Within GGA-PBEsol, TlCu2La2 (Cmmm, #65) is found to have a K0 of 60 GPa.
LiCa2Al3 (R-3m) was studied in anisotropic Eliashberg theory in r²SCAN, where its anisotropic Eliashberg Tc (r2SCAN, with any spin-orbit correction) equals 1.4 K.
Within r²SCAN+U, WY3O7 (Cmcm, #63) is found to have a K0 of 163 GPa.
Cu2ZnSiS4 (copper zinc silicon sulfide) (Pmn21, #31) was studied in r²SCANh, of the electrons alone, at long wavelengths, where its birefringence Δn equals 0.077 and its optical index n equals 2.478.
Within HSE06 with spin-orbit coupling where it matters, averaged at 300 K, over all directions, Zn4RbP3 (P4/mmm, #123) is found to have a ⟨mh*⟩ (HSE06) of 0.73 m0.
The (33-1) surface of HgZn2Se3 (Cc) was studied in r2SCAN meta-GGA, where its surface energy γ equals 0.33 J/m2.
Within HSE06 hybrid DFT, GdLiCl4 (I41/a, #88) is found to have a computed direct band gap of 5.82 eV and a computed band gap with SOC of 5.61 eV.
KSmS2 (R-3m) was studied in PBEsol, with HSE06's band energies, where its electron mobility weighted by the density-of-states effective mass to the power 3/2 equals 53 cm² V⁻¹ s⁻¹ and its electron mobility μn parallel to c (tetragonal, trigonal or hexagonal symmetry) equals 26 cm² V⁻¹ s⁻¹.
Within r2SCAN meta-GGA, AlPtPr (P-62m, #189) is found to have a modulus of rigidity of 37 GPa and an elastic modulus of 100 GPa.
Within Meep, on r²SCAN+U with the gap of HSE06, FeCuO3 (R-3, #148) is found to have a wire-grid extinction ratio (ER) at λ = 193 nm of 14.3 dB and a TM transmittance of the wire-grid polarizer at 193 nm of 25 %.
AlS (aluminum monosulfide) (R3m, #160) was studied in r2SCAN meta-GGA, where its mass per unit volume equals 2.16 g/cc, its energy above the lowest-energy combination of other phases equals 18 meV atom⁻¹ and its E_coh equals 4.29 eV per atom.
Within r²SCAN+rVV10, GaAuCa (Pnma, #62) is found to have a formation energy of -0.76 eV per atom.
Within r²SCAN+rVV10, Cs2Ti4O9 (cesium tetratitanate) (C2/m, #12) is found to have a mass per unit volume of 4.52 g/cc, an energy above the lowest-energy combination of other phases of -15 meV atom⁻¹ and an E_coh of 6.28 eV per atom.
ZrHf2N4 (Pnma, #62) was studied in r2SCAN meta-GGA, where its electronic contribution to the dielectric constant from r2SCAN equals 9.05.
Within r2SCAN meta-GGA, CuPd6U (P4/mmm, #123) is found to have a V/N of 15.8 Å3/atom.
In2ZrSe3 (P21/m) was studied in Boltzmann equation in r²SCAN+rVV10, where its mean phonon Γ/ω at 300 K (r2SCAN BTE) equals 9.21 %.
RuSb3O7 (C2) was studied in r2SCAN meta-GGA, where its net magnetization equals 0.00 Bohr magnetons per atom.
Within HSE06 hybrid DFT, In3AgSb2Te2 (P-4m2, #115) is found to have a computed direct band gap of 0.44 eV.
Within r2SCAN meta-GGA, the (1 1 0) face of CaSr2BN3 (P4/mmm, #123) is found to have a surface energy γ of 0.55 J/m2.
LaLiCl4 (I41/a, #88) (temperature: 300) was studied in Boltzmann equation in r²SCAN+rVV10, where its average lattice thermal conductivity at 300 K from the Boltzmann transport equation with r2SCAN equals 1.49 W m-1 K-1, its κ_lat along the lowest-conductivity axis (T = 300 K, r2SCAN+rVV10) equals 1.37 W m-1 K-1, its lattice thermal conductivity anisotropy κ_max/κ_min at 300 K (dispersion-corrected r2SCAN) equals 1.26, its mean relative phonon linewidth at 300 K (dispersion-corrected r2SCAN) equals 3.9 % and its Wigner coherence term as a fraction of the total lattice thermal conductivity at 300 K (r2SCAN, Boltzmann transport) equals 15.00 %.
Ti2HfSb (Cmcm, #63) was studied in r2SCAN meta-GGA, where its K0 equals 121 GPa.
Within r2SCAN meta-GGA, the (110) surface of In2AlP3 (Imm2) is found to have a surface energy γ of 1.03 J/m2.
Within HSE06 hybrid DFT, Al3Si (Pm-3m, #221) is found to have a HSE06 bulk modulus of 83 GPa.
Within r²SCAN+rVV10, Sr3Sb2Te2S4 (R-3m, #166) is found to have a V/N of 28.6 Å3/atom.